* K2Na2CuPdS4 (Cm): r²SCAN+D3(BJ) (remark: doubtful: it includes the strain energy of another functional's geometry) enthalpy of formation -1.00 eV/atom